compound	system	theory	remark	result
Si dangling bond (backed by three C) with added OH near the interface of Al2O3 on 4H-SiC(0001)	0.9 Å into the 4H-SiC from interface 1, the Si face, (0001), of 4H-SiC against Al2O3	r²SCAN	one site in one model; its depth differs with its charge; this method missed its lab check	O–H interatomic distance, q = 0 0.971 Å; harmonic O-H stretching-mode wavenumber (q = 0) 3673 cm-1; anharmonic ν(O-H), q = 0 3489 cm-1; harmonic ν(O-D) at q = 0 2674 cm-1; anharmonic O-D stretch wavenumber at charge state 0 2576 cm-1
Sn_Ga with added H near the a-HfO2/a-InGa3Zn2O8 interface	1.2 Å into the amorphous InGa3Zn2O8 from interface 1	r²SCAN	one site in one model; this method missed its lab check	O–H interatomic distance, q = +2 0.979 Å; harmonic O-H stretching-mode wavenumber (q = +2) 3506 cm-1; anharmonic ν(O-H), q = +2 3274 cm-1; harmonic ν(O-D) at q = +2 2552 cm-1; anharmonic O-D stretch wavenumber at charge state +2 2430 cm-1